According to r2SCAN+rVV10, the reaction Zn-O + H2 → Zn-H + H-O of one molecule with one Zn-O bond in ZnSnO3 in the amorphous state (at one 2.07 Å bond picked for a low transition state, with the attacked Zn bonded to 4 O, and the leaving O to 3 Zn and 1 Sn at angles of 97°, 111° and 125° to the bond, with the molecule beside it, before it reacts) (remark: a learned potential made the glass; other bonds change too) has a distance from the attacked Zn to the leaving O of 4.25 Å, a distance from the attacked Zn to the molecule's attacking H of 2.66 Å, a distance from the molecule's attacking H to the transferred H of 0.76 Å and a distance from the leaving O to the transferred H of 1.93 Å.